Calculated properties

Si hop via Si0–Si2+–O at the (001) Si/SiO<sub>2</sub> interface (model A, entry 38, d_Si–Si = 2.34 Å, θ_Si–O–Si = 143°) by r²SCAN (CP2K, relaxed, arrangements: 3) → formation energy E<sub>f</sub> relative to the atom in bulk crystalline Si 4.01 eV